Computed values

anatase TiO2 supercell of 16 formula units with 2 Ti replaced by Gd and 1 O vacancy, most favorable arrangement found, no external stress
functional: r²SCAN+rVV10
remark: this method missed its lab check; the rutile cell is partly reconstructed; the rutile cell can't hold a distortion that may lower it; the anatase cell is probably only metastable; these methods wrongly put other TiO2 phases below rutile
total energy with respect to the rutile phase: 3.5 meV per formula unit

indium gallium zinc oxide (space group R3m), antimony atom occupying a zinc lattice site (Sb_Zn)
functional: r2SCAN meta-GGA
Bader charge of the Sb atom in charge state +3: 2.95 e
Bader charge of the Sb atom in charge state +2: 2.50 e
Bader charge of the Sb atom in charge state +1: 2.06 e